According to SevenNet-0+D3(BJ) (machine-learned potential), monoclinic Sc3Al2N5(110) surface [C2/m] (11.6 Å film) has a surface energy γ of 2.82 J/m2.
According to PBE+D3(BJ), a freestanding sheet of 1T-titanium(IV) selenide (4 layers) has a cleaving energy of 0.61 J/m2.
According to PBE, the point defect Vac_N (q = 0) (site 1 of 2) in beta-trigermanium tetranitride [P63/m] (42-atom cell, Ge-rich) has a formation energy of 2.47 eV.
At the PBEsol level, tetragonal ZrTiN2(110) surface [P4/mmm] (6.6 Å film) shows a surface energy γ of 1.47 J/m2.